Q: What does r²SCAN+rVV10//rev-vdW-DF2 give for conversion of the ring species cyclo[CH2CH2CH2CH2CHCH]* to cyclo[CH2CH2CH2CHCHCH]* with release of H* onto Mo(321) (remark: the same calculation in rev-vdW-DF2 missed its lab check)?
A: The activation barrier relative to the adsorbed reactant is 0.32 eV and the Ea,app (from the gas-phase reactant) is -1.89 eV.